gaseous POBr, name: bromooxophosphorus by binary-encounter-Bethe (BEB) theory on G0W0 levels//ωB97X-D3(BJ) (remark: not checked against measurements) -> total electron-impact ionization cross section Q_ion(100 eV) 8.32 Å², total electron-impact ionization cross section Q_ion(200 eV) 6.51 Å², total electron-impact ionization cross section Q_ion(500 eV) 3.78 Å², total electron-impact ionization cross section Q_ion(1000 eV) 2.27 Å²
CH3CHCHCH2 adsorbed on Ir(100) by rev-vdW-DF2 (remark: this method missed its lab check) -> formation energy ΔEf with respect to gaseous CH4 and H2 1.72 eV